r2SCAN shifted to the HSE06 gap run on Y₃AlS₆ (Cmc2₁, orthorhombic) finished: onset of direct absorption at 1 per μm = 3.42 eV, theoretical onset above band gap = 0.20 eV, onset of direct absorption at 10 per μm = 3.78 eV, direct absorption at 589 nm = 0.00 per μm, efficiency of an ideal solar cell 0.5 μm thick by direct absorption = 1.8 %